## Fe5Pt6Zn [C2/m]
r2SCAN meta-GGA results
iron 3d occupation number per atom: 6.5
occupied Fe 3d band center relative to the Fermi level: -3.43 eV
platinum 5d occupation number per atom: 9.1
occupied Pt 5d band center relative to the Fermi level: -3.78 eV
zinc 3d occupation number per atom: 10
occupied Zn 3d band center relative to the Fermi level: -7.45 eV

## C1 Sc4 Se3 [I4/mmm]
r2SCAN meta-GGA results
lightness (L*): 57
a* value: 0.00
CIELAB b*: -5
chroma in the CIE L*a*b* colour space: 5

## beta-Sb$_{2}$Te$_{3}$ [C2/m]
r²SCAN+rVV10 results
average QTAIM charge of Sb: 0.42 e
average QTAIM charge of Te: -0.28 e

## Ac1 Bi1 H1 Li1 [P3m1]
r2SCAN meta-GGA results
mean Bader atomic volume of lithium: 3.5 Å^3
mean Bader atomic volume of actinium: 27.1 Å^3
mean Bader atomic volume of bismuth: 46.4 Å^3
mean Bader atomic volume of hydrogen: 11.4 Å^3

## Al4 H2 Li1 Na1 O12 Si2 [C2]
r2SCAN meta-GGA results
density of states effective mass for electrons: 0.47 mₑ
N$_{C}$ (300 K): 8e+18 per cm³
energy difference between the first and second conduction bands: 0.31 eV
hole effective mass: 31 mₑ
valence-band density-of-states effective mass: 21 mₑ
300 K effective density of valence-band states N$_{V}$: 2.5e+21 per cm³

## Mg7Pd2Zn [P3m1]
r2SCAN meta-GGA results
B$_{0}$: 55 GPa

## Ba3 Co1 N3 [P6$_{3}$/m]
r2SCAN meta-GGA results
shear modulus: 18.8 GPa
tensile modulus: 47.9 GPa
transverse contraction ratio: 0.27
volumetric mass density: 5.34 g/cm³
bulk modulus B: 29.9 GPa
universal anisotropy: 0.71

## Co2AlB2 [Cmmm]
r²SCAN+SOC results
magnetocrystalline anisotropy K: 0.13 MJ/m³
magnetocrystalline energy: 0.018 meV per magnetic atom

## Ca1 I8 Mn2 Rb1 [P-3]
r²SCAN+U+rVV10 results
rubidium 4p occupation number per atom: 6.0
occupied Rb 4p band center relative to the Fermi level: -10.45 eV
manganese 3d occupation number per atom: 5.3
occupied Mn 3d band center relative to the Fermi level: -3.66 eV
iodine 5p occupation number per atom: 5.5
occupied I 5p band center relative to the Fermi level: -1.46 eV

## C3 Nb2 Ta2 [C2/m]
r2SCAN meta-GGA results
lightness (L*): 76
a* value: 1
CIELAB b*: -1
chroma in the CIE L*a*b* colour space: 1

## Sc4Ni2Ir [R-3m]
r2SCAN meta-GGA results
reflectance at 450 nm: 46 %
reflectance at 550 nm: 39 %
reflectance at 633 nm: 46 %
reflectance at 650 nm: 48 %

## Ir1 Rh1 Sc2 [P4/mmm]
r2SCAN meta-GGA results
average QTAIM charge of Sc: 1.61 e
average QTAIM charge of Rh: -1.48 e
average QTAIM charge of Ir: -1.73 e

## Ga1 In7 Sn4 [C2/m]
r2SCAN meta-GGA results
In–Ga nearest-neighbor distance: 2.78 Å
In–Sn nearest-neighbor distance: 2.97 Å

## Mg4Ga5 [C2/m]
r2SCAN meta-GGA results
real part of the dielectric constant at a wavelength of 633 nm: -23
ε$_{2}$ at 633 nm: 41

## Li2 Ni3 O8 Rh1 [C2/m]
r²SCAN+U results
separation of the two highest valence bands in the VBM spin channel: 0.36 eV

## Ba2 Ni1 Zn6 [P-3m1]
r2SCAN meta-GGA results
lightness (L*): 80
a* value: 3
CIELAB b*: 1
chroma in the CIE L*a*b* colour space: 3

## In1 S6 Tb3 [Pnnm]
r2SCAN meta-GGA results
Pugh ratio (K/G): 2.06
longitudinal sound velocity v$_{L}$: 4.86 km s⁻¹
S-wave velocity V$_{S}$: 2.64 km s⁻¹
average speed of sound: 2.94 km s⁻¹
Debye temperature: 315 K
amorphous limit of the lattice thermal conductivity: 0.73 W/(m K)

## In1 K9 Se7 [P2$_{1}$/c]
r²SCAN+rVV10 results
E$_{form}$: -1.26 eV atom⁻¹

## Ca6 Se1 Te5 [C2/m]
r²SCAN+rVV10 results
single-crystal elastic constant C11: 79.3 GPa
single-crystal elastic constant C12: 21.8 GPa
single-crystal elastic constant C13: 28.6 GPa
single-crystal elastic constant C22: 79.4 GPa
single-crystal elastic constant C23: 28.5 GPa
single-crystal elastic constant C33: 72.7 GPa

## Br3 Ir2 La6 Ru1 [C2/m]
r²SCAN+rVV10 results
electric field gradient (EFG) V$_{zz}$ at ruthenium nuclei: -7.22 ×10²¹ V/m²
EFG asymmetry parameter η at the Ru site: 0.06
Ru quadrupolar coupling magnitude: 80.3 MHz
highest nuclear quadrupole resonance frequency of ruthenium: 24.1 MHz

## Ba1 Ga2 Ge1 S6 [P1]
r2SCAN meta-GGA results
mean Bader atomic volume of barium: 28.7 Å^3
mean Bader atomic volume of gallium: 12.3 Å^3
mean Bader atomic volume of germanium: 12.7 Å^3
mean Bader atomic volume of sulfur: 28.4 Å^3

## Y3ZnIn3 [C2/m]
r2SCAN meta-GGA results
spontaneous magnetization: 0.043 T
spin polarisation at the Fermi level: 29 %

## Cu1 Rh1 Yb1 [Imma]
r2SCAN meta-GGA results
ytterbium 5d density of states at the Fermi energy per eV per ytterbium atom: 0.42
ytterbium 4f density of states at the Fermi energy per eV per ytterbium atom: 2.94
rhodium 4d density of states at the Fermi energy per eV per rhodium atom: 0.98
copper 3d density of states at the Fermi energy per eV per copper atom: 0.19

## LaZn3Ti4O12 [Im-3]
r²SCAN+U results
400–700 nm absorption cross section per volume of a sphere in water in the small-particle limit: 0.47 μm²/μm³
700–1350 nm absorption cross section per volume of a sphere in water in the small-particle limit: 2.2 μm²/μm³

## CuCd2GaTe4 [I-42m]
r²SCAN+rVV10 results
slope of E$_{g}$ versus pressure: 69.4 meV/GPa
theoretical band gap volume deformation potential: -3.41 eV
theoretical direct-gap volume deformation potential a$_{V}$: -3.41 eV
bulk modulus B: 49.0 GPa

## C1 F3 I1 [Cmce]
r²SCAN+rVV10 results
carbon 2p occupation number per atom: 1.4
VBM-referenced center of mass of the occupied C 2p partial DOS: -8.32 eV
iodine 5p occupation number per atom: 4.9
VBM-referenced center of mass of the occupied I 5p partial DOS: -1.11 eV
fluorine 2p occupation number per atom: 5.2
VBM-referenced center of mass of the occupied F 2p partial DOS: -6.01 eV

## Ba2 Mg1 Sr1 [P4mm]
r2SCAN meta-GGA results
E$_{form}$: -0.02 eV atom⁻¹

## Ag3 Al5 [Cm]
r2SCAN meta-GGA results
silver 4d density of states at the Fermi energy per eV per silver atom: 0.035
aluminum 3p density of states at the Fermi energy per eV per aluminum atom: 0.19

## F6 Ge1 Zr1 [Cmme]
r²SCAN+rVV10 results
mean Bader atomic volume of zirconium: 9.3 Å^3
mean Bader atomic volume of germanium: 15.6 Å^3
mean Bader atomic volume of fluorine: 13.4 Å^3

## Al [P-62m]
r2SCAN meta-GGA results
single-crystal elastic constant C11: 124 GPa
single-crystal elastic constant C12: 78.3 GPa
single-crystal elastic constant C13: 56.3 GPa
single-crystal elastic constant C33: 148 GPa
single-crystal elastic constant C44: 10.5 GPa

## Ba6In2O [Fm-3m]
r2SCAN meta-GGA results
density of states at the Fermi level: 1.02 per eV per atom

## Br5 I2 Mn2 Rb3 [I4/mmm]
r²SCAN+U+rVV10 results
absolute local spin moment on Mn including SOC: 4.52 μB